Calculations on In2O3 in C2/m, monoclinic with PBEsol yield an average first-shell bond length around the In site of 2.257 Å.